r2SCAN molecular dynamics run on surface obtained by adding 11.2 H atoms per nm² to the bare (100) face of TiN, recoil ejection of TiH from the surface, kick along the outward normal to the group TiH as a whole, which has 4 Ti-N and 1 Ti-H bonds to the surface and whose Ti lies 2.67 Å below the highest atom, 0.71 nm² cell at 0 K, one trajectory after a recoil of 8.857 eV finished: magnetisation integrated within the TiH group's atomic spheres at t = 8.8 fs = 0.00 Bohr magnetons, magnetisation integrated within the TiH group's atomic spheres at t = 19.24 fs = 1.06 Bohr magnetons, magnetisation integrated within the TiH group's atomic spheres at t = 29.63 fs = 1.47 Bohr magnetons, magnetisation integrated within the TiH group's atomic spheres at t = 43.13 fs = 1.81 Bohr magnetons, magnetisation integrated within the TiH group's atomic spheres at t = 59.63 fs = 2.00 Bohr magnetons, magnetisation integrated within the TiH group's atomic spheres at t = 80.63 fs = 2.05 Bohr magnetons